Calculated properties

We ran DFT (r2SCAN) on TmCuIn [P-62m] and found that its formation energy from the elements is -0.50 eV/atom.
When RuRhZnSi [F-43m] is calculated with DFT (r2SCAN), the formation energy from the elements is -0.59 eV/atom.
When Ba5Cu2 [C2/c] is calculated with DFT (r2SCAN), the formation energy from the elements is 0.04 eV/atom.
When CaGe2VO6 [C2/c] is calculated with r²SCAN+U, the formation energy from the elements is -2.35 eV/atom.
We ran DFT (r2SCAN) on Zr2GaC [P63/mmc] and found that its formation energy from the elements is -0.83 eV/atom.
When BaScSi [P4/nmm] is calculated with DFT (r2SCAN), the formation energy from the elements is -0.56 eV/atom.
We ran DFT (r2SCAN) on Sr6Sn2N [P-3m1] and found that its formation energy from the elements is -0.73 eV/atom.
When Cs2KMg2H7 [I4/mmm] is calculated with DFT (r2SCAN), the formation energy from the elements is -0.33 eV/atom.